At the r2SCAN+D3(BJ) level, Ta₂NbMoSe₈ (No. 187) shows a density of states within about 0.4 eV of the Fermi energy of 0.516 states/eV per atom.

According to PBEsol, C substituting for B (6-fold site) in FeB4 (Pnnm) (1 in 32) has a density of states within about 0.4 eV of the Fermi energy of 0.309 states/eV per atom.